| formula | symmetry | theory | remark | result |
|---|---|---|---|---|
| KO₂ (potassium dioxide) | C2/c | HSE06 | - | computed least direct gap 2.82 eV |
| ErSm₂Tl₃Se₆ | C2/m | HSE06 | 4f levels left out | computed least direct gap 2.22 eV; computed band gap with spin-orbit coupling 1.65 eV; computed least direct gap with spin-orbit coupling 2.04 eV |